DFT results

r2SCAN run on 3C-SiC (space group F-43m), Se migration by the vacancy mechanism, path: the lowest for long-range travel, on Si's site, paired with a vacancy of Si, charge +1 (remark: not checked against measurements) finished: diffusion energy barrier = 6.15 eV, migration volume (positive if pressure raises the barrier) = 10.4 Å3, strain derivative of the migration barrier for biaxial strain in the (001) plane (tensile positive), minimum over orientations = -294 meV/%, maximum ∂E_m/∂ε_biax over orientations, (001) plane, tensile strain positive = -55 meV/%, minimum strain derivative of the migration barrier over orientations, uniaxial stress along [110] (tensile strain positive) = -159 meV/%, upper limit over orientations of the slope of hopping barrier versus tensile strain, uniaxial loading along [110] = 41 meV/%
optB86b-vdW on r²SCAN geometries run on TiTaN2 (space group I41/amd), Mn migration by the vacancy mechanism, an ordered alloy, on N's site, paired with a vacancy of N (remark: not checked against measurements; a lower path may be missing; activation energies built on it missed their lab check) finished: 3D migration barrier = 2.02 eV, E_saddle,max (solute hops) − E_min (solute–vacancy pair) = 1.04 eV
PBEsol on r²SCAN geometries run on Mo2C (space group Pbcn), Cd migration by the vacancy mechanism, on Mo's site, paired with a vacancy of Mo, axes a < c < b (remark: not checked against measurements; activation energies built on it missed their lab check) finished: 3D migration barrier = 3.19 eV, E_saddle,max (solute hops) − E_min (solute–vacancy pair) = 1.18 eV
optB86b-vdW on r²SCAN geometries run on molybdenum phosphide (space group P-6m2, hexagonal), Hf diffusion by exchange with a vacancy, substitutional on the Mo site, paired with V_Mo (remark: not checked against measurements; a structure wasn't relaxed in its final electronic state; a saddle isn't fully relaxed; activation energies built on it missed their lab check) finished: E_m in the (001) plane = 3.98 eV, upper bound on the 3D migration barrier = 5.43 eV, E_saddle,max (solute hops) − E_min (solute–vacancy pair) = 3.15 eV
RPBE run on diffusion of the Co vacancy along the coincidence interface of Si-terminated CoSi2(111) with N-terminated wurtzite AlN(000-1), 9:13 coincidence cell, rotation angle 13.9°, AlN strained by 0.7% and 0.7% (remark: the same calculation in r2SCAN missed its lab check; an idealized interface) finished: migration energy barrier in the [1-21] direction = 1.99 eV, lowest-direction migration energy relative to bulk = -0.33 eV
PBEsol run on diffusion of the pair of substitutional S and a vacancy on Rh sites along the Σ3 (112)[1-10] symmetric tilt grain boundary in CsCl-type RhAl (remark: not checked against measurements; a path might leave an antisite behind) finished: migration energy barrier in the [11-1] direction = 4.03 eV, lowest-direction migration energy relative to bulk = 0.32 eV, migration barrier in the easiest direction minus the bulk's, plus the segregation energy = -1.39 eV
r2SCAN run on titanium (space group P63/mmc, hexagonal), K diffusion by exchange with a vacancy, substitutional on the Ti site, paired with V_Ti (remark: not checked against measurements; a structure wasn't relaxed in its final electronic state) finished: 3D migration barrier = 1.35 eV, E_saddle,max (solute hops) − E_min (solute–vacancy pair) = 1.35 eV, solute–vacancy binding energy (positive = attractive) = 1.26 eV
r2SCAN run on AlIr (space group Pm-3m, cubic), Os diffusion by exchange with a vacancy, from substitutional Os on the Al sublattice plus an Al vacancy, the most stable pair having Os on an Ir site (remark: not checked against measurements; the ideal crystal is unstable in this method; an upper bound; activation energies built on it missed their lab check) finished: 3D migration barrier = 2.24 eV, E_saddle,max (solute hops) − E_min (solute–vacancy pair) = 2.11 eV
PBEsol run on diffusion of the pair of substitutional P and a vacancy on Ni sites along the (011) twin boundary in MnP-type NiSi (remark: not checked against measurements; a path might leave an antisite behind) finished: migration energy barrier in the [100] direction = 2.36 eV, migration energy barrier in the [01-1] direction = 1.96 eV
r2SCAN run on molybdenum monocarbide (space group P-6m2, hexagonal), Pd diffusion by exchange with a vacancy, substitutional on the C site, paired with V_C (remark: not checked against measurements; an upper bound; activation energies built on it missed their lab check) finished: E_m in the (001) plane = 2.92 eV, upper bound on the 3D migration barrier = 4.47 eV, E_saddle,max (solute hops) − E_min (solute–vacancy pair) = 1.40 eV
r2SCAN run on tungsten carbide (space group P-6m2, hexagonal), Cd diffusion by exchange with a vacancy, substitutional on the C site, paired with V_C (remark: not checked against measurements; an upper bound; activation energies built on it missed their lab check) finished: E_m in the (001) plane = 3.35 eV, upper bound on the 3D migration barrier = 4.98 eV, E_saddle,max (solute hops) − E_min (solute–vacancy pair) = 1.74 eV
PBEsol on r²SCAN geometries run on TaB2 (space group P6/mmm), Cr migration by the vacancy mechanism, on Ta's site, paired with a vacancy of Ta (remark: not checked against measurements; activation energies built on it missed their lab check) finished: E_m in the (001) plane = 5.41 eV, upper bound on the 3D migration barrier = 8.30 eV, E_saddle,max (solute hops) − E_min (solute–vacancy pair) = 3.01 eV